First-principles data

We ran r²SCAN+U on quadruple perovskite LaCu3Fe4O12 and found that its per-axis rms displacement of La atoms from equilibrium at 0 K is 0.031 Å, its per-axis rms displacement of Cu atoms from equilibrium at 0 K is 0.036 Å, its per-axis rms displacement of Fe atoms from equilibrium at 0 K is 0.038 Å and its per-axis rms displacement of O atoms from equilibrium at 0 K is 0.053 Å.
We ran r2SCAN on ZnC4O4·2H2O (space group #15) and found that its per-axis rms displacement of Zn atoms from equilibrium at 0 K is 0.049 Å, its per-axis rms displacement of H atoms from equilibrium at 0 K is 0.142 Å, its per-axis rms displacement of C atoms from equilibrium at 0 K is 0.065 Å and its per-axis rms displacement of O atoms from equilibrium at 0 K is 0.072 Å.
When shandite Co3In2S2 is calculated with r2SCAN, the per-axis rms displacement of Co atoms from equilibrium at 0 K is 0.041 Å, the per-axis rms displacement of In atoms from equilibrium at 0 K is 0.042 Å and the per-axis rms displacement of S atoms from equilibrium at 0 K is 0.046 Å.
When Nb6AlTe (space group #200) is calculated with r2SCAN, the per-axis rms displacement of Nb atoms from equilibrium at 0 K is 0.036 Å, the per-axis rms displacement of Al atoms from equilibrium at 0 K is 0.050 Å and the per-axis rms displacement of Te atoms from equilibrium at 0 K is 0.032 Å.
We ran r2SCAN on hexagonal TbInO3 (space group #185) and found that its per-axis rms displacement of Tb atoms from equilibrium at 0 K is 0.030 Å, its per-axis rms displacement of In atoms from equilibrium at 0 K is 0.032 Å and its per-axis rms displacement of O atoms from equilibrium at 0 K is 0.054 Å.
When Na4Ag2AsP (space group #38) is calculated with r2SCAN, the per-axis rms displacement of Na atoms from equilibrium at 0 K is 0.077 Å, the per-axis rms displacement of Ag atoms from equilibrium at 0 K is 0.046 Å, the per-axis rms displacement of As atoms from equilibrium at 0 K is 0.046 Å and the per-axis rms displacement of P atoms from equilibrium at 0 K is 0.057 Å.
We ran r2SCAN on BaAl4Sb2O12 (space group #87) and found that its per-axis rms displacement of Ba atoms from equilibrium at 0 K is 0.039 Å, its per-axis rms displacement of Al atoms from equilibrium at 0 K is 0.042 Å, its per-axis rms displacement of Sb atoms from equilibrium at 0 K is 0.028 Å and its per-axis rms displacement of O atoms from equilibrium at 0 K is 0.050 Å.
When Rb4MgF6 (space group #167) is calculated with r2SCAN, the per-axis rms displacement of Rb atoms from equilibrium at 0 K is 0.052 Å, the per-axis rms displacement of Mg atoms from equilibrium at 0 K is 0.053 Å and the per-axis rms displacement of F atoms from equilibrium at 0 K is 0.068 Å.